At the harmonic transition-state theory on rev-vdW-DF2 level, the splitting of surface-bound Si2H6 into 2 surface-bound SiH3 fragments on molybdenum(110) with a pre-existing fluorine coverage of 10.7 atoms per nm² (1.12 nm² cell) (remark: this method missed its lab check on clean surfaces' barriers; the layer has a lower arrangement that the search missed; any barrier to entering the layer is left out; only an estimate, as no saddle converged; further bonds break past the saddle) shows a log10 of the reactive uptake coefficient at 300 °C, excluding site blocking by the layer of -1.7. At the harmonic transition-state theory on optB88-vdW//rev-vdW-DF2 level, the reaction Ni(acac)2* → Ni(CH3C(O)CC(CH3)O)(acac)* + H* on Al/Ni-terminated NiAl(110) precovered with 2.4 CH3 per nm² (1.64 nm² cell, acac: acetylacetonate) (remark: the same calculation in rev-vdW-DF2 missed its lab check on clean surfaces' barriers; any barrier to entering the layer is left out; may be too fast, as any rise to the separated fragments isn't counted) shows a log10 of the reactive uptake coefficient at 300 °C, excluding site blocking by the layer of -6.0.